V3ZnN (space group Cmcm)
functional: r2SCAN
maximum local moment m_max: 0.70 μB
saturation magnetic polarisation Js: 0.00 T
abs(P(EF)): 0.00 %
energy advantage of parallel spin alignment over the best alternative arrangement: -8 meV per magnetic atom

Ba2LaAg2 (space group Cmmm)
functional: r2SCAN
mass density: 5.64 g/cc
energy above the lowest-energy combination of other phases: 52 meV/atom
E_coh per atom: 2.91 eV atom⁻¹
electronic density of states at the Fermi level N(EF): 0.98 per eV per atom

Mg3RuO5 (space group Pmma)
functional: r2SCAN
mass density: 4.43 g/cc
energy above the lowest-energy combination of other phases: 45 meV/atom
E_coh per atom: 5.18 eV atom⁻¹

Na4Cd2Bi2O (space group I4/mmm)
functional: r2SCAN+rVV10
volume per atom: 22.8 Å³ per atom

VMn3Al2C2 (space group P6_3/mmc)
functional: PBEsol
remark: the magnetic order is undecided
maximum local moment m_max: 0.50 μB
saturation magnetic polarisation Js: 0.00 T
abs(P(EF)): 0.00 %
energy advantage of parallel spin alignment over the best alternative arrangement: -1 meV per magnetic atom

RuV2O5 (space group P1)
functional: r2SCAN+U
maximum local moment m_max: 1.42 μB
saturation magnetic polarisation Js: 0.42 T
energy advantage of parallel spin alignment over the best alternative arrangement: 4 meV per magnetic atom

BeB2O4 (space group Pc)
functional: r2SCAN
modulus of elasticity in shear: 167 GPa
E-modulus: 396 GPa

NiCuSi2 (space group Pmc2_1), NM calculation
functional: r2SCAN
formation energy from the elements: -0.14 eV atom⁻¹